monoclinic magnesium titanium nitride (Mg₂Ti₅N₈) (space group C2/m, No. 12) by DFT-r2SCAN → shear modulus 140 GPa, Young's modulus 344 GPa
trigonal bismuth tin niobium sulfide (BiSnNb₂S₄) (space group P3m1, No. 156) by r²SCAN+rVV10 → mean atomic volume 21.4 Å^3/atom
trigonal thallium zirconium nitride (Tl₂Zr₆N₅) (space group P3̄m1, No. 164) by DFT-r2SCAN → mean atomic volume 14.9 Å^3/atom
trigonal GaPHF (space group P3̄m1, No. 164) by DFT-HSE06 → calculated VBM–CBM gap 2.90 eV
monoclinic thallium cobalt iron telluride (TlCoFe₂Te₃) (space group P2₁/m, No. 11) by DFT-r2SCAN → largest atom-resolved magnetic moment 2.87 Bohr magnetons, μ0M 0.50 T, unsigned degree of spin polarisation at EF 66 %, energy advantage of parallel spin alignment over the best alternative arrangement 10 meV per magnetic atom
orthorhombic LiGeB₆ (space group Cmce, No. 64) by DFT-r2SCAN → formation energy from the elements -0.19 eV per atom
orthorhombic scandium rhodium sulfide (Sc₃RhS₆) (space group Fdd2, No. 43) by r²SCAN+rVV10 → mean atomic volume 19.7 Å^3/atom
monoclinic Mo₈BeCa₇Sr₄Ba₁₂O₄₈ (space group Cm, No. 8) by DFT-HSE06 → calculated VBM–CBM gap 3.61 eV